Calculated properties

Task: estimate the WC result for BaSrPt2Pb6 in Amm2 (remark: doubtful: it includes the strain energy of another functional's geometry).
Answer: ΔE_f -0.43 eV/atom

Task: estimate the r2SCAN+rVV10 result for Hf2SSe3 in Pm.
Answer: ΔE_f -1.64 eV/atom

Task: estimate the PET-MAD-S 1.6 (machine-learned potential) result for MgAuF5 in P-1.
Answer: ΔE_f -2.31 eV/atom

Task: estimate the HSE06 hybrid DFT result for Pb2HgS2Te in I-4m2 (remark: doubtful: it includes the strain energy of another functional's geometry).
Answer: ΔE_f -0.22 eV/atom

Q: What does AM05 give for Hf5Mo4 in P-3m1?
A: The ΔE_f is -0.03 eV/atom.

Task: estimate the PET-OMat-S (machine-learned potential) result for Hf4Mn in Ibam.
Answer: ΔE_f 0.03 eV/atom

Q: What does r2SCAN meta-GGA give for Ti7AlN2 in Fm-3m?
A: The ΔE_f is -0.95 eV/atom.

Q: What does SCAN give for InHgGaF6 in P312 (remark: doubtful: it includes the strain energy of another functional's geometry)?
A: The ΔE_f is -2.16 eV/atom.